Ga3InTeSe3 (space group No. 156), uniaxially strained by +1% along [11-20]
functional: B3LYP
remark: doubtful: the step to a band edge, which was taken from another method's bands, may not hold here
computed energy band gap: 0.75 eV

NbTaO5 (space group No. 6), P = 4.5 GPa
functional: GGA-PBEsol
computed energy band gap: 1.94 eV